Task: estimate the LDA result for ZrO2 (monoclinic, P21/c) with Al at 12.5% of the cation sites, clustered on neighbouring sites, and charge-balancing vacancies at 3.12% of the O sites (Zr28Al4O62 cell at its equilibrium lattice parameters) (remark: not checked against measurements).
Answer: pseudocubic short-axis length 5.058 angstrom, intermediate axis length of the pseudocubic unit cell 5.110 angstrom and length of the longest pseudocubic cell edge 5.226 angstrom

Task: estimate the HSE06 result for F on O's site next to Nb on Hf's site in monoclinic HfO2 in P21/c (charge -1, spin 1/2, on the O site with 3 Hf at a mean 2.08 Å, about C1 symmetry, nucleus: Hf with 7 O at 2.04 to 2.29 Å, 3.31 Å from the atom with the most spin) (remark: hardly checked against measurements for such a metal; this charge is never the stable one; the isotropic part lacks core polarization).
Answer: A_iso(¹⁷⁷Hf) 7.55 MHz and axial part (A∥ − A_iso)/2 of the ¹⁷⁷Hf hyperfine tensor 0.39 MHz

Task: estimate the PW6B95-D3(BJ)//ωB97X-D3(BJ) result for the gas-phase abstraction GaF3 + SiCl3 → GaF2 + SiCl3F (remark: the same calculation in ωB97M-V missed its lab check on activation energies).
Answer: activation enthalpy at 298 K relative to the separated reactants on the doublet surface -29.2 kJ mol⁻¹

Task: estimate the harmonic transition-state theory on r2SCAN+rVV10//rev-vdW-DF2 result for the reaction HCOOH* → COOH* + H* on Ru(10-15) precovered with 1.2 DMBD per nm² (1.69 nm² cell, dmbd: 2,3-dimethylbutadiene) (remark: the same calculation in rev-vdW-DF2 missed its lab check on clean surfaces' barriers).
Answer: log10 of the site-normalized backward rate constant in s⁻¹ at unit coverages, 300 °C 1.3

Q: What does r²SCAN give for an O atom (bonded to 1 In, 1 Ga and 1 Zn; 3.45 Å from the defect) at interstitial H (charge -1; as a hydroxyl; nearest metals Ga at 2.6 Å, In at 2.7 Å, In at 2.8 Å, In at 3.0 Å and In at 3.4 Å) in amorphous indium gallium zinc oxide with an atomic ratio of In:Ga:Zn = 3:2:1 (remark: not checked against measurements; a learned potential made the glass; it may ionize in a larger cell; metals trap two of the electrons, and in HSE06 such forms are almost never as stable as charge +1; without the cell's charged background, about 0.2 eV higher per unit of positive charge; with the core hole its sign may differ)?
A: The initial-state contribution to the O 1s binding energy shift from the average over O atoms in the defect-free film is -0.48 eV and the O 1s binding energy shift in the initial-state approximation, relative to the same atom without the defect is -0.34 eV.

Task: estimate the r2SCAN with semicore states result for a Ga atom (bonded to 5 O at 1.84 to 2.11 Å) in amorphous indium gallium zinc oxide with an atomic ratio of In:Ga:Zn = 2:3:1 (defect-free, melt-quenched sample 5) (remark: such values missed their lab check; a learned potential made the glass; the sign means little, as η is near 1).
Answer: nuclear quadrupole coupling constant C_Q of ⁷¹Ga -6.7 MHz

Task: estimate the r2SCAN+rVV10 result for the reaction Si-O + H2S → Si-SH + H-O of one molecule with one Si-O bond in BPSG with an atomic ratio B:P:Si = 3:2:14 (modeled as Si28B6P4O75) (at one 1.6 Å bond picked for a low product, with the attacked Si bonded to 4 O, and the leaving O to 1 B and 1 Si at an angle of 140° to the bond, in the product) (remark: the glass is a bond-switching model).
Answer: Si–O distance for the scissile bond (attacked to departing atom) 4.94 angstrom, separation between the Si under attack and the incoming molecule's S 2.10 angstrom, separation between the incoming molecule's S and the transferred H 3.72 angstrom and r(leaving O···transferred H) 0.99 angstrom

Q: What does rev-vdW-DF2//r2SCAN+rVV10 give for the reaction Si-H* + Ni(acac)2 → Si-Ni(acac)* + Hacac (ligand exchange on a hydrogen-ended surface) on Si(100)-(2×1), with one H on each dimer atom (1.18 nm² cell) (remark: not checked against measurements)?
A: The ΔE‡_overall, largest rise from any state to a subsequent one, desorption step included is 1.14 eV.

Task: estimate the RPBE//rev-vdW-DF2 result for HfF4 on Si-terminated HfSi(210) (b < c < a setting) (remark: the same calculation in rev-vdW-DF2 missed its lab check).
Answer: adsorption energy E_ads (negative = bound) -1.07 eV and formation energy with Hf(s), HF(g) and H2(g) as reference states -7.51 eV

Task: estimate the r2SCAN ΔSCF on HSE06 geometries result for an Al atom (bonded to 4 N at 1.84 to 2.21 Å; 2.7 Å from the defect's centre; 3.4 Å into the Al0.25Ga0.75N from the interface at the Ga face (0001) of GaN) at an N vacancy (charge +3; 6.1 Å into the Al0.25Ga0.75N from the interface at the Ga face (0001) of GaN) in a stack of coherent epitaxial film of Al0.25Ga0.75N on the (0001) surface of GaN (remark: atoms' shifts narrowly missed their lab check; one small model of the interface; the alloy is an ordered stand-in; the frozen core made Al's shifts 12% off in test molecules).
Answer: Al 2p CLS vs. the mean BE in the defect-free Al0.25Ga0.75N interior 1.51 eV

Q: What does HSE06 give for C substituting for N adjacent to Ti substituting for Al (CN–TiAl) in wurtzite aluminum nitride (charge +1, spin 1/2, about C3v symmetry, nucleus: N with 4 Al at 1.89 to 1.90 Å, 3.0 Å from the atom with the most spin, mean of 3 alike)?
A: The nitrogen-14 hyperfine interaction tensor eigenvalue closest to zero is 1.26 MHz, the ¹⁴N principal hyperfine coupling constant (middle by magnitude) is 1.31 MHz, the principal ¹⁴N hyperfine coupling constant of largest magnitude is 9.89 MHz and the core contribution to A_iso(¹⁴N) is -2.73 MHz.

Task: estimate the r2SCAN ΔSCF on r2SCAN+rVV10 geometries result for a surface Co atom (bonded to 9 Co, and to C of the adsorbate; level with the adsorbate-free surface's top heavy atom; one of 8 alike) beside the adsorbed product of the step AlMe* → Al* + Me* (earlier: AlMe3 monomer dissociates at its bond to Me, then the fragment gives Me to the face) on clean Co(0001) (coverage 1.19 × 10¹⁴ cm⁻²) (remark: its lab check passed, but had no case like this; its calibration, in a metal, may not carry over; the product may have lower forms; about the mean of a spin-split line).
Answer: BE(Co 2p3/2) relative to the Fermi edge with single-line experimental calibration 778.36 eV

Task: estimate the r2SCAN+rVV10//rev-vdW-DF2 result for adsorbed AlFI2 on Al-terminated NiAl(100) (remark: the same calculation in rev-vdW-DF2 missed its lab check on binding energies).
Answer: ΔG_ads (harmonic approximation, 200 °C, 10 Pa) -1.82 eV, ΔG_ads (harmonic approximation, 300 °C, 10 Pa) -1.55 eV and ΔG_ads (harmonic approximation, 400 °C, 10 Pa) -1.29 eV

Q: What does LAK on r2SCAN geometries give for an O atom (bonded to 1 In and 2 Ga; 3.13 Å from the defect) at interstitial H (charge +1; as a hydroxyl; nearest metals Ga at 2.5 Å, Ga at 2.6 Å, In at 2.7 Å, Ga at 3.2 Å and Ga at 3.4 Å) in amorphous In-Ga oxide (In:Ga = 1:5) (remark: such values missed their lab check; a learned potential made the glass; includes a lasting rearrangement of the glass)?
A: The nuclear quadrupole coupling constant C_Q of ¹⁷O is 6.03 MHz.

Task: estimate the r2SCAN+rVV10 result for wurtzite GaN alloyed with Li and Si at 4.17% and 8.33% of the cation sites, respectively (unstressed, disorder represented by a single Ga42Si4Li2N48 quasirandom cell).
Answer: mean bond length around N 1.919 angstrom

Q: What does r²SCAN give for Al substituting for Co at the coincidence interface of Si-terminated CoSi2(111) with bcc Ta(110) (on the Co site 1.5 Å from the interface, 1 solute atom per 1.22 nm², 5:8 surface cell match, 24.7° rotation, Ta strained by 0.5% and -1.5%) (remark: not checked against measurements; an idealized interface, with no sites tried inside the Ta)?
A: The solute segregation energy, referenced to a substitutional site in bulk CoSi2 (negative values favour segregation) is -0.22 eV.

Task: estimate the r2SCAN with half a core hole result for an O atom (neighbours In at 2.06 Å (which has 5 O), In at 2.15 Å (5 O), In at 2.20 Å (5 O), In at 2.33 Å (6 O)) in amorphous In2O3 (defect-free, quenched sample 6, 1 eV broadening, energy scale calibrated to ZnO's measured peak) (remark: not checked against measurements; a learned potential made the glass).
Answer: peak absorption cross section at the oxygen K edge (1st peak out of 2) 1.25 Mb and O K-edge XAS peak cross-section (peak 2 of 2) 0.82 Mb

Q: What does optB88-vdW//rev-vdW-DF2 give for the SiHCl3* → SiHCl2* + Cl* step on Si-terminated CoSi2(111) at a CO precoverage of 3.6 nm⁻² (1.12 nm² surface supercell) (remark: not checked against measurements)?
A: The reaction energy with each species adsorbed separately is -0.31 eV.

Task: estimate the RPBE on rescaled r2SCAN geometries result for C trapped at a vacancy in W in Pm-3n (the lowest of the inequivalent W sites, C next to 6 W, including the vacancy's formation, C taken from CH4 with release of H2) (remark: not checked against measurements).
Answer: solution energy without ZPE correction 5.04 eV and ΔE_sol (with r2SCAN ZPE correction) 4.46 eV

Q: What does r2SCAN+rVV10 give for the band of the symmetric B-H stretch of BH2 bonded to B and N (2 modes per cell) at the reacting site after the step N-H* + B2H6 → N-B2H5* + H2 on β-Si3N4(0001) with NH2 and NH coverages of 6.0 and 6.0 nm⁻² (1.5 nm² supercell) (remark: not checked against measurements; the product may have lower forms)?
A: The out-of-plane IR intensity per cell is 19 km/mol.

Q: What does LAK on r2SCAN geometries give for a Ga atom (bonded to 5 O; 3.95 Å from the defect) at an O vacancy holding one H (charge +1; as H on metal; the missing O was bonded to 1 Ga and 3 Zn; nearest metals Zn at 2.0 Å, Zn at 2.0 Å, Ga at 2.1 Å, Zn at 2.1 Å and Ga at 3.2 Å) in amorphous Ga-Zn mixed oxide with a molar Ga-to-Zn ratio of 1:1 (remark: such values missed their lab check; a learned potential made the glass)?
A: The nuclear quadrupole coupling constant C_Q of ⁷¹Ga is 11.4 MHz.

Task: estimate the r2SCAN+rVV10 + transition-state theory with a kT/h prefactor result for a dangling bond of Si3≡Si• type near the Si(001)/HfO2 interface (0.6 Å into the Si from interface 1, the upper (001) face of Si against HfO2, total charge 0, reaction: Si• + HCl → Si-Cl + H) (remark: one path at one site in one model; the bonds that change differ from those named; the released atom ends up bonded, not free; more than one step, with one saddle converged; not checked against measurements).
Answer: zero-point-corrected log10 of the reverse reaction rate in s⁻¹ at 125 °C -3.6 and zero-point-corrected log10 of the reverse reaction rate in s⁻¹ at 400 °C 3.4

Task: estimate the ωB97M-V//r2SCAN+rVV10 result for the reaction HfCl3* + F* + SiCl4(g) → HfCl4* + SiFCl3(g) at a top Hf atom (originally bonded to 6 F) on (-111)-oriented HfF4 surface (surface unit cell of 1.78 nm²) (remark: not checked against measurements; a state may be metastable).
Answer: reaction energy of the ligand's uptake 0.24 eV

Q: What does r2SCAN ΔSCF give for an O atom (neighbours Ga at 1.88 Å (which has 4 O), In at 2.13 Å (5 O), In at 2.23 Å (5 O), In at 2.53 Å (6 O); 1.82 Å from the defect) at an O vacancy (charge +2; the missing O was bonded to 1 In and 2 Ga; nearest metals Ga at 2.1 Å, Ga at 2.2 Å, In at 2.3 Å, Ga at 3.2 Å and In at 3.5 Å) in amorphous In-Ga mixed oxide with a molar In-to-Ga ratio of 2:1 (remark: not checked against measurements; a learned potential made the glass; without the cell's charged background, about 0.2 eV higher per unit of positive charge)?
A: The O 1s core-level binding energy shift relative to the O average in the defect-free film is 0.41 eV.